Simulation summary

Compound  Space group  System  Theory  Remark  Formation energy [eV]
Mg₂YSi₂  P4/mmm  V_Y[0], vs. pure elements, 30 atoms/cell  LDA  doubtful: it includes the strain energy of another functional's geometry  3.6